r2SCAN run on Zr2TaRe3 in R-3m, (0001) facet finished: workfunction = 2.90 eV
HSE06 run on CaPbGeO4 in Pnma finished: computed energy gap = 4.16 eV
r²SCAN+rVV10 run on Hf3SiO8 in P-43m finished: ΔEf = -3.63 eV/atom
TASK run on dysprosium oxyfluoride in P4/nmm (remark: 4f levels left out) finished: computed energy difference ΔEg between the smallest direct and fundamental band gaps in TASK = 0.24 eV